Simulation summary

Within harmonic transition-state theory on rev-vdW-DF2, CNH2* → NH2* + C* on Al/Sc-terminated Al3Sc(111) (remark: this method missed its lab check on barriers) is found to have a log10 k_fwd (s⁻¹) at 200 °C of 1.2, a log10 k_fwd (s⁻¹) at 300 °C of 3.4 and a log10 k_fwd (s⁻¹) at 400 °C of 5.0.
breakdown of CCC(C)O already adsorbed on ruthenium (10-11) into CCO* and C2* was studied in harmonic transition-state theory on r2SCAN+rVV10//rev-vdW-DF2 (remark: the same calculation in rev-vdW-DF2 missed its lab check on barriers), where its log10 k_fwd (s⁻¹) at 200 °C equals 5.9, its log10 k_fwd (s⁻¹) at 300 °C equals 7.1, its log10 k_fwd (s⁻¹) at 400 °C equals 8.0 and its log10 of the reverse reaction rate per site in s⁻¹ at unit coverages and 300 °C equals 1.1.
Within harmonic transition-state theory on r2SCAN+rVV10//rev-vdW-DF2, the reaction TiH(N(CH3)2)2Cl* → Ti(N(CH3)2)2Cl* + H* on Al-terminated γ-TiAl(110) (remark: the same calculation in rev-vdW-DF2 missed its lab check on barriers; the slab's lower magnetic state isn't used) is found to have a log10 k_fwd (s⁻¹) at 200 °C of 10.4, a log10 k_fwd (s⁻¹) at 300 °C of 10.9, a log10 k_fwd (s⁻¹) at 400 °C of 11.2 and a log10 of the reverse reaction rate per site in s⁻¹ at unit coverages and 300 °C of 9.5.
Within harmonic transition-state theory on RPBE//rev-vdW-DF2, the reaction MoF* + H* → Mo* + HF* on Si-terminated tetragonal MoSi2(112) (remark: the saddle is only one stage's, and another may be higher; DFT didn't follow the whole path) is found to have a log10 of the forward rate coefficient in s⁻¹ per surface site at 200 °C, for unit coverages of the reactants of -8.4, a log10 of the forward rate coefficient in s⁻¹ per surface site at 300 °C, for unit coverages of the reactants of -4.5, a log10 of the forward rate coefficient in s⁻¹ per surface site at 400 °C, for unit coverages of the reactants of -1.8 and a log10 of the reverse reaction rate per site in s⁻¹ at unit coverages and 300 °C of 12.4.
the reaction RhCp(CO)2* → RhCp(CO)* + CO* on Rh(111) precovered with 10.2 O per nm² (1.57 nm² cell) was studied in harmonic transition-state theory on r2SCAN+rVV10//rev-vdW-DF2 (remark: the same calculation in rev-vdW-DF2 missed its lab check on clean surfaces' barriers; the slab's lower magnetic state isn't used; may be too fast, as any rise to the separated fragments isn't counted), where its log10 k_fwd (s⁻¹) at 200 °C equals 10.0, its log10 k_fwd (s⁻¹) at 300 °C equals 10.4, its log10 k_fwd (s⁻¹) at 400 °C equals 10.7 and its log10 of the reactive uptake coefficient at 300 °C, excluding site blocking by the layer equals 0.0.
Within harmonic transition-state theory on r2SCAN+rVV10//rev-vdW-DF2, H loss from cyclo[C(CHCH3)CHCH(O)CHCHCH]* to the surface, giving cyclo[C(CHCH2)CHCH(O)CHCHCH]* + H*, on Mo(111) (remark: the same calculation in rev-vdW-DF2 missed its lab check on barriers) is found to have a log10 k_fwd (s⁻¹) at 200 °C of 11.6, a log10 k_fwd (s⁻¹) at 300 °C of 11.9, a log10 k_fwd (s⁻¹) at 400 °C of 12.1 and a log10 of the reverse reaction rate per site in s⁻¹ at unit coverages and 300 °C of 6.1.
the reaction Al(CH3)2Cl2* → Al(CH3)Cl2* + CH3* on Al/Rh-terminated RhAl(110) was studied in harmonic transition-state theory on optB88-vdW//rev-vdW-DF2 (remark: the same calculation in rev-vdW-DF2 missed its lab check on barriers), where its log10 k_fwd (s⁻¹) at 200 °C equals 8.7, its log10 k_fwd (s⁻¹) at 300 °C equals 9.2, its log10 k_fwd (s⁻¹) at 400 °C equals 9.6 and its log10 of the reverse reaction rate per site in s⁻¹ at unit coverages and 300 °C equals 6.5.
the decomposition of adsorbed SiOC(CH3)(CHC(CH3)(O)) to adsorbed acetylacetonate and adsorbed atomic silicon on the (111) surface of copper (acac: acetylacetonate) was studied in harmonic transition-state theory on r2SCAN+rVV10//rev-vdW-DF2 (remark: the same calculation in rev-vdW-DF2 missed its lab check on barriers), where its log10 k_fwd (s⁻¹) at 200 °C equals 5.3, its log10 k_fwd (s⁻¹) at 300 °C equals 6.6, its log10 k_fwd (s⁻¹) at 400 °C equals 7.5 and its log10 of the reverse reaction rate per site in s⁻¹ at unit coverages and 300 °C equals 10.1.